Calculated properties

[DFT (r2SCAN)] amorphous InGaZnO4 of low density (5.24 g/cm³), Zn atom (bonded to 3 O; to 4 O without the defect; 2.62 Å from the defect) at an O vacancy holding two H (charge +2; as one H on metal and a hydroxyl; the missing O was bonded to 2 Ga and 2 Zn; nearest metals Ga at 1.8 Å, Ga at 1.9 Å, Zn at 2.6 Å, Zn at 3.4 Å and Zn at 3.6 Å) (remark: such values missed their lab check; a learned potential made the glass; includes a lasting rearrangement of the glass): C_Q (e²qQ/h) of ⁶⁷Zn = 54.0 MHz, η (EFG) = 0.44